Task: estimate the r2SCAN result for MgZr₃C [Cmcm, orthorhombic].
Answer: bulk modulus 100 GPa